Computed values

r2SCAN+U run on o-yttrium manganite finished: heat of formation = -3.04 eV/atom
r2SCAN run on KBaHfNbO₆ (F4̄3m, no. 216) finished: heat of formation = -3.22 eV/atom